Calculated properties

Co$_{2}$FeMnB$_{2}$ (space group Fmm2, #42) / GGA-PBE (remark: doubtful: it includes the strain energy of another functional's geometry) / energy of mixing ΔE$_{mix}$ (reference states: FeCoB and MnCoB, both in space group Fmmm): -4.744 meV/atom